Calculated properties

O vacancy near the amorphous HfO<sub>2</sub>/amorphous InGaZnO<sub>4</sub> interface, at a depth of 5.2 Å in amorphous InGaZnO<sub>4</sub> from interface 2, with 1 Ga and 2 In nearest neighbors; r²SCAN (remark: one site in one model; a metastable level in HSE06; the glass itself may hold the carrier; includes a wider rearrangement of the stack; not converged with the cell's size; the same calculation in HSE06 missed its lab check); trap energy E<sub>T</sub> − E<sub>V</sub> for the +1/0 transition, with respect to the a-InGaZnO<sub>4</sub> valence band: 0.98 eV
copper substituting for gallium near the interface of amorphous Al<sub>2</sub>O<sub>3</sub> on amorphous InGaZnO<sub>4</sub>, 1.9 Å into the a-InGaZnO<sub>4</sub> from interface 1; HSE (remark: one site in one model; an unsure charge correction; this method missed its lab check); trap energy E<sub>T</sub> − E<sub>V</sub> for the 0/-1 transition, with respect to the a-InGaZnO<sub>4</sub> valence band: 1.47 eV
V_O with 2 added H near the a-SiO<sub>2</sub>/a-InGaZnO<sub>4</sub> interface, 1.6 Å into the a-SiO<sub>2</sub> from interface 1; HISS (remark: one site in one model; a metastable level in HSE06; includes a wider rearrangement of the stack; the same calculation in HSE06 missed its lab check); trap energy E<sub>T</sub> − E<sub>V</sub> for the +1/0 transition, with respect to the a-InGaZnO<sub>4</sub> valence band: 0.34 eV